Within r²SCAN+rVV10, the CaCl2(010) (Pnnm)/ZnSb(010) (Pbca) interface is found to have a work of separation of 0.26 J/m², a shortest distance across of 2.47 Å and an interface dipole of 0.61 eV. Within r²SCAN+rVV10, the NdOBr(001) (P4/nmm)/Se(10-10) (P3121) interface is found to have a work of separation of 0.19 J/m², a shortest distance across of 3.48 Å and an interface dipole of -0.03 eV.